Calculations on Al₁₁InSb₁₂ [Cm, no. 8] with SOGGA (remark: doubtful: it includes the strain energy of another functional's geometry) yield a mixing enthalpy with respect to Cmcm InSb and Cmcm AlSb of 9.077 meV atom⁻¹.
Calculations on AlInSb₂ [Amm2, no. 38] with SOGGA (remark: doubtful: it includes the strain energy of another functional's geometry) yield a mixing enthalpy with respect to Cmcm InSb and Cmcm AlSb of 37.45 meV atom⁻¹.